When H at an interstitial site in alpha-quartz SiO2 (P3221) (net spin 0 μB at charge +1 and 1 μB at charge 0) is calculated with HSE (remark: one charge is never the lowest (negative U); one vibration describes it poorly; such values missed their lab check), the Huang–Rhys factor on the q = +1 potential energy surface, starting from the q = 0 structure is 60, the ħΩ (charge +1, +1/0 configuration coordinate) is 87 meV and the ħΩ (charge 0, +1/0 configuration coordinate) is 34 meV. We ran DD-r²SCAN on a Ge-on-N substitution in β-Si3N4 (on the N site with 3 Si neighbours at a mean 1.74 Å, net spin 1 μB at charge 0 and 0 μB at charge -1, in a metastable form at charge 0) (remark: one charge is never the lowest (negative U); it has rearranged away from the named sites; one vibration describes it poorly; such values missed their lab check) and found that its Huang–Rhys factor on the q = 0 potential energy surface, starting from the q = -1 structure is 63, its ħΩ (charge 0, 0/-1 configuration coordinate) is 15 meV, its Huang–Rhys factor on the q = -1 potential energy surface, starting from the q = 0 structure is 66, its ħΩ (charge -1, 0/-1 configuration coordinate) is 18 meV, its full width at half maximum of the emission band at 0 K for electron capture at charge 0 is 0.47 eV and its 0 K emission peak width (FWHM) for capture of a VBM hole by the -1 charge state is 0.43 eV.